Simulation summary

Crystal & Symmetry & Theory & Formation enthalpy [eV/atom] \\
\hline
NdCo2Ge2 & I4/mmm & r²SCAN & -0.55 \\
LaZnSi & P-6m2 & r²SCAN & -0.72 \\
MnCoGa$_{4}$ & P4$_{2}$/mmc & r²SCAN & -0.10 \\
TmRh4B4 & P42/nmc & PBE & -0.59 \\
BaPb$_{2}$WO$_{6}$ & P2$_{1}$/m & r²SCAN & -2.14 \\
KCu$_{3}$S$_{2}$ & P-3m1 & HSE06 & -0.65 \\
LiMn3Te4 & R-3m & r²SCAN & -0.62 \\
TlInCl2 & Pnma & r2SCAN+rVV10 & -1.10 \\
Li$_{3}$Ta$_{2}$S$_{4}$Cl & R-3m & r²SCAN & -1.56 \\
Sc$_{3}$GaC & Pm-3m & r²SCAN & -0.79 \\
SiB$_{2}$O$_{5}$ & C2 & PBE & -2.52 \\
BeNiCl & P4/nmm & r2SCAN+rVV10 & -0.30 \\